diamond (carbon), substitutional Mg impurity neighboring a substitutional S impurity, lowest-energy configuration for each charge state / HSE06 / relaxation volume (charge 0): 16.0 Å³ / slope of the formation energy with tensile biaxial strain in the (001) plane (charge 0): -827 meV/% / slope of the formation energy with tensile strain under uniaxial stress along [110] (charge 0, minimum over orientations): -527 meV/% / slope of the formation energy with tensile strain under uniaxial stress along [110] (charge 0, maximum over orientations): -292 meV/%
β-Si3N4(10-10) slab with 4.5 NH2 and 4.5 NH surface sites per nm², reaction N-H* + WF6 → N-WF5* + HF (first ligand exchange), A_cell = 1.32 nm² / rev-vdW-DF2//r2SCAN+rVV10 (remark: not checked against measurements; includes a rearrangement of the surface; other bonds change too) / adsorption energy before reaction (negative if bound): -1.04 eV